[PBEsol] Mo4HfSiN2 [P-6m2]: bulk modulus = 216 GPa
[SevenNet-l3i5 (machine-learned potential)] In₂CrZr₃C₂ [#156]: bulk modulus = 116 GPa
[MACE-MPA-0 (machine-learned potential)] W₃CrC₂N₂ [#156]: bulk modulus = 407 GPa
[HSE06] WVB₄ [#51]: bulk modulus = 332 GPa
[Stillinger-Weber (force field)] Hg5ZnSe5Te [P3]: bulk modulus = 53 GPa
[r2SCAN] Au₂Ba [#191]: bulk modulus = 51 GPa
[rVV10] C₁₀H₈BCl₂N₂ [#2]: bulk modulus = 15 GPa
[bond-order (force field)] ordered CdSe₀.₅Te₀.₅ [#156]: bulk modulus = 43 GPa
[PBEsol] Pt₂Zr₃Mg [#123]: bulk modulus = 127 GPa
[PET-MAD-S 1.6 (machine-learned potential)] HfCaN₂ [#141]: bulk modulus = 170 GPa
[MACE-MPA-0 (machine-learned potential)] CuCo₂ [#164]: bulk modulus = 176 GPa
[PET-OMAD-S (machine-learned potential)] ZnYSb [#194]: bulk modulus = 64 GPa